Computed values

Compound  Space group  Case  Functional  Remark  Result
monoclinic Al<sub>3</sub>N<sub>4</sub>Y  No. 8  point defect Mg<sub>Y</sub>  r2SCAN with HSE06 band edges  Its formation energy is below zero at every Fermi level, so either the crystal takes up this defect in bulk, or a competing phase that would limit it isn't listed  E(0/+1) - E<sub>VBM</sub> 0.60 eV; E<sub>CBM</sub> - E(0/+1) 3.11 eV; E(-1/0) - E<sub>VBM</sub> 1.20 eV; E<sub>CBM</sub> - E(-1/0) 2.51 eV
C6H7N3O3  P212121  H vacancy, site 4a at 0.05 0.38 0.37  DD-RSH-CAM  -  E(0/+1) - E<sub>VBM</sub> 2.87 eV; E<sub>CBM</sub> - E(0/+1) 4.97 eV; E(-1/0) - E<sub>VBM</sub> 5.22 eV; E<sub>CBM</sub> - E(-1/0) 2.62 eV
monoclinic C<sub>15</sub>H<sub>12</sub>Br<sub>2</sub>N<sub>2</sub>O<sub>3</sub>  No. 9  point defect V<sub>Br</sub>, Wyckoff position 4a (0.09, 0.27, 0.56)  r2SCAN+rVV10 with HSE06 band edges  -  E(-1/0) - E<sub>VBM</sub> 2.71 eV; E<sub>CBM</sub> - E(-1/0) 0.47 eV
AgTeO3  P21/m  O vacancy, site 4f at 0.26 0.06 0.72  HSE  -  E(-2/0) - E<sub>VBM</sub> 1.80 eV; E<sub>CBM</sub> - E(-2/0) 0.89 eV
ferroelectric orthorhombic HfO<sub>2</sub>  -  nearest-neighbor Ta<sub>Hf</sub>–La<sub>Hf</sub> pair  PBE0  the host may rearrange around La_Hf–Ta_Hf(+2)  E(+1/+2) - E<sub>VBM</sub> 0.84 eV
monoclinic InSiTe<sub>3</sub>  No. 12  point defect V<sub>Te</sub>, on the 4i (0.25, 0, 0.26) site  DD-RSH-CAM  further charges may be stable  E(0/+2) - E<sub>VBM</sub> 0.42 eV; E<sub>CBM</sub> - E(0/+2) 0.80 eV
monoclinic HfO<sub>4</sub>Zr  No. 7  nearest-neighbor Al<sub>Hf</sub>–Al<sub>Hf</sub> pair, modeled as an ordered alloy  r²SCAN  the host may rearrange around Al_Hf–Al_Hf(0)  E(-2/0) - E<sub>VBM</sub> 0.83 eV
alpha-Al<sub>2</sub>O<sub>3</sub>  -  nearest-neighbor Zn<sub>Al</sub>–Ca<sub>Al</sub> pair  HSE  the host may rearrange around Ca_Al–Zn_Al(+2); the host may rearrange around Ca_Al–Zn_Al(+1)  E(+1/+2) - E<sub>VBM</sub> 0.27 eV; E<sub>CBM</sub> - E(+1/+2) 7.84 eV
tetragonal BiGaPt<sub>2</sub>Zr<sub>2</sub>  No. 122  point defect V<sub>Bi</sub>  DD-RSH-CAM  -  E(0/+1) - E<sub>VBM</sub> 0.46 eV; E<sub>CBM</sub> - E(0/+1) 0.60 eV; E(-1/0) - E<sub>VBM</sub> 0.65 eV; E<sub>CBM</sub> - E(-1/0) 0.41 eV; E(-2/-1) - E<sub>VBM</sub> 0.81 eV; E<sub>CBM</sub> - E(-2/-1) 0.24 eV
monoclinic SSe<sub>2</sub>Zn<sub>3</sub>  No. 9  point defect V<sub>S</sub>  r2SCAN with HSE06 band edges  -  E(0/+2) - E<sub>VBM</sub> 1.37 eV; E<sub>CBM</sub> - E(0/+2) 1.30 eV; E(-2/0) - E<sub>VBM</sub> 2.39 eV; E<sub>CBM</sub> - E(-2/0) 0.29 eV
perovskite BaS<sub>3</sub>Zr  No. 62  point defect Cl<sub>S</sub>, on the 4c site with fractional coordinates (0.5, 0.25, 0.56)  r2SCAN+rVV10 with HSE06 band edges  -  E(0/+1) - E<sub>VBM</sub> 1.81 eV; E<sub>CBM</sub> - E(0/+1) 0.00 eV
ScAlO3 perovskite  Pnma  F on O's site, site 4c at 0.46 0.25 0.62  r2SCAN with HSE06 band edges  further charges may be stable  E(0/+1) - E<sub>VBM</sub> 5.61 eV; E<sub>CBM</sub> - E(0/+1) 0.96 eV
4H-CSi  No. 186  nearest-neighbor V<sub>Si</sub>–B<sub>Si</sub> pair  r²SCAN  B_Si–v_Si(-4) may not be converged; B_Si–v_Si can rearrange into a lower defect  E(-4/-3) - E<sub>VBM</sub> 2.66 eV
monoclinic LaMgO<sub>6</sub>SrTa  No. 7  point defect H<sub>i</sub>  HSE  -  E(-1/+1) - E<sub>VBM</sub> 4.12 eV; E<sub>CBM</sub> - E(-1/+1) 1.68 eV
tetragonal Bi<sub>2</sub>DyIO<sub>4</sub>  No. 123  point defect H<sub>i</sub>  r2SCAN with HSE06 band edges  further charges may be stable; 4f levels left out  E(-1/+1) - E<sub>VBM</sub> 2.16 eV; E<sub>CBM</sub> - E(-1/+1) 0.01 eV
gamma-Ge<sub>3</sub>N<sub>4</sub>  No. 227  point defect Cr<sub>Ge</sub>, Wyckoff position 8a (0.12, 0.12, 0.12)  HSE  further charges may be stable  E(0/+2) - E<sub>VBM</sub> 0.74 eV; E<sub>CBM</sub> - E(0/+2) 2.70 eV; E(-1/0) - E<sub>VBM</sub> 2.28 eV; E<sub>CBM</sub> - E(-1/0) 1.16 eV; E(-2/-1) - E<sub>VBM</sub> 3.26 eV; E<sub>CBM</sub> - E(-2/-1) 0.18 eV
orthorhombic CaCuSe<sub>2</sub>TeY  No. 63  point defect La<sub>Ca</sub>  HSE  -  E(0/+1) - E<sub>VBM</sub> 1.42 eV; E<sub>CBM</sub> - E(0/+1) 0.04 eV
monoclinic I<sub>6</sub>K<sub>2</sub>Te  No. 14  point defect H<sub>i</sub>  HSE  -  E(0/+1) - E<sub>VBM</sub> 1.31 eV; E<sub>CBM</sub> - E(0/+1) 0.86 eV; E(-1/0) - E<sub>VBM</sub> 1.52 eV; E<sub>CBM</sub> - E(-1/0) 0.65 eV
tetragonal MgN<sub>2</sub>Zr  No. 141  point defect H<sub>i</sub>  HSE  -  E(0/+1) - E<sub>VBM</sub> 1.60 eV; E<sub>CBM</sub> - E(0/+1) 0.00 eV
NZP-type BaO<sub>24</sub>P<sub>6</sub>Zr<sub>4</sub>  -  point defect Ba<sub>i</sub>  r2SCAN with HSE06 band edges  further charges may be stable  E(+1/+2) - E<sub>VBM</sub> 5.51 eV; E<sub>CBM</sub> - E(+1/+2) 0.92 eV
LaZnPO  P4/nmm  P on O's site  r2SCAN with HSE06 band edges  -  E(+1/+3) - E<sub>VBM</sub> 0.65 eV; E<sub>CBM</sub> - E(+1/+3) 0.78 eV; E(-1/+1) - E<sub>VBM</sub> 0.99 eV; E<sub>CBM</sub> - E(-1/+1) 0.44 eV
orthorhombic AsCdPSi  No. 24  point defect H<sub>i</sub>  r2SCAN with HSE06 band edges  -  E(-1/+1) - E<sub>VBM</sub> 1.18 eV; E<sub>CBM</sub> - E(-1/+1) 0.67 eV
Aurivillius-phase Bi<sub>2</sub>O<sub>9</sub>W<sub>2</sub>  No. 60  point defect Sn<sub>Bi</sub>  HSE  -  E(-1/+1) - E<sub>VBM</sub> 2.36 eV; E<sub>CBM</sub> - E(-1/+1) 1.20 eV
low quartz (O<sub>2</sub>Si)  -  nearest-neighbor Ga<sub>Si</sub>–As<sub>Si</sub> pair  r²SCAN  -  E(0/+1) - E<sub>VBM</sub> -0.04 eV; E(-2/0) - E<sub>VBM</sub> 4.56 eV